Simulation summary

crystal; space group; method; result
NaHSO4; Cc, no. 9; the Bethe-Salpeter equation (on r2SCAN's bands); "binding energy of the lowest singlet exciton by the Bethe-Salpeter equation 1.665 eV; height of the first bright exciton above the lowest singlet 1176 meV; separation of the lowest singlet from the first that isn't dark 0.000 meV; total oscillator strength of the first bright exciton 0.18 per nm³; best-polarised oscillator strength of the first bright exciton 0.5 per nm³; height of the lowest singlet exciton above the lowest triplet 377.1 meV"
BaB2O3F2; P31m, no. 157; the Bethe-Salpeter equation (on r2SCAN's bands); "binding energy of the lowest singlet exciton by the Bethe-Salpeter equation 1.215 eV; height of the first bright exciton above the lowest singlet 178 meV; total oscillator strength of the first bright exciton 0.87 per nm³; height of the lowest singlet exciton above the lowest triplet 16.4 meV"